Simulation summary

Cu8In6Sn6Bi3Sb (Pm) was studied in MACE-MPA-0 (machine-learned potential), where its E_form equals 0.03 eV/atom.
Cu2InSi (P21/m) was studied in DFT-r2SCAN, where its lattice constant a equals 4.025 angstrom, its cell parameter along the b axis equals 4.958 angstrom, its c lattice constant equals 6.362 angstrom, its density equals 7.149 g/cm3, its ⟨dNN⟩ equals 2.485 angstrom and its angle β between the conventional lattice vectors a and c equals 98.91 degrees.
Within DFT-HSE06, the (10-10) facet of TiCoAl intermetallic (P63/mmc) (3.6 Å film) is found to have a workfunction of 2.97 eV.
Within DFT-r2SCAN, the (10-10) facet of YGa3Al2 intermetallic (P-3m1) (3.9 Å film) is found to have a ⟨dNN⟩ of 2.703 angstrom, a height difference between the highest and lowest nuclei in the film of 2.655 angstrom and a separation of the closest pair of atoms of 2.552 angstrom.
Within DFT-PBEsol, In2Ga2STe3(11-20) (R3m) (4.1 Å film) is found to have a surface energy per unit area of 0.20 J/m².
Within r2SCAN+SOC, L12 USn3(111) (7.9 Å film) (remark: not the ground state; doubtful: it includes the strain energy of another functional's geometry) is found to have a surface energy per unit area of 0.45 J/m².
Within DFT-r2SCAN, the (110) facet of Au4Al3 intermetallic (I4/mmm) (12.2 Å film) is found to have a surface energy per unit area of 0.69 J/m².
Within HISS, Na2LiPSe4(100) (I-4) (3.6 Å film) is found to have a calculated Eg (direct) of 3.441 eV.
BiAsS3(001) (Pnma) (6.5 Å film) was studied in DFT-HSE06, where its surface energy per unit area equals 0.15 J/m².
A neutral Ta-on-Ru antisite (next to 4 Nb, 6 Ru and 4 Ta) in ordered Ta0.4Nb0.6Ru (P2/m) (30-atom cell) was studied in DFT-PBEsol, where its density of electronic states g(E) within roughly 0.4 eV on either side of the Fermi level equals 0.744 states/eV per atom.
The (100) surface of Y3Cu2 (Cmmm) (4.4 Å film) was studied in DFT-PBEsol, where its density of electronic states g(E) within roughly 0.2 eV on either side of the Fermi level equals 1.418 states/eV per atom.
Sc6S5 (scandium sulfide) (C2/m) was studied in PET-OMAD-S (machine-learned potential), where its bulk elastic modulus equals 103 GPa.
Within OFR2, K2AsOF5 (I4mm) is found to have an effective mass of electrons of 0.81 m₀.
Cu2CdGeSe3Te (Cm) was studied in HISS, where its calculated HOMO-LUMO gap equals 1.140 eV.
Within DFT-r2SCAN, ScGeTe(100) (P4/nmm) (5.7 Å film) is found to have a ⟨dNN⟩ of 2.795 angstrom, a height difference between the highest and lowest nuclei in the film of 4.380 angstrom and a separation of the closest pair of atoms of 2.576 angstrom.
YPt9Ga2 intermetallic (P4/mmm) was studied in HSEsol, where its density of electronic states g(E) within roughly 0.4 eV on either side of the Fermi level equals 0.457 states/eV per atom.
caesium ozonide(100) (P21/c) (11.6 Å film) was studied in DFT-HSE06, where its CBM depth below vacuum equals 3.67 eV.
Within DFT-PBEsol, In incorporated on the Sn sublattice in MgCd3Sn2O8 (magnesium cadmium tin oxide) (Imm2) (1 in 4) is found to have a ΔE_sub of 1.79 eV.
Within HSEsol, Ta incorporated on the Zr sublattice in Zr4PtSi (zirconium platinum silicide) (P4/mcc) (12.5% Ta) is found to have a density of electronic states g(E) within roughly 0.4 eV on either side of the Fermi level of 0.642 states/eV per atom.
YBiNb2O8 (I-4) was studied in DFT-HSE06, where its mean atomic volume equals 12.8 Å³/atom.
MgGaNO(100) (Pca21) (5.6 Å film) was studied in DFT-HSE06, where its ⟨dNN⟩ equals 1.850 angstrom, its height difference between the highest and lowest nuclei in the film equals 3.849 angstrom and its separation of the closest pair of atoms equals 1.793 angstrom.
Within PBEsol+DMFT, Rh4PdPt3O8 (rhodium palladium platinum oxide) (R-3m) is found to have a calculated bandgap energy of 0.00 eV.
A neutral F monovacancy (site 4 of 6) in Ag3SbF12 (P-1) (32-atom cell, from the pure elements) was studied in DFT-PBEsol, where its energy of formation equals 1.79 eV.
A neutral Cd-on-Pb antisite (site 6 of 6) in Pb6Cd2SeTe7 (Pm) (32-atom cell, from the pure elements) was studied in DFT-r2SCAN, where its energy of formation equals 0.24 eV.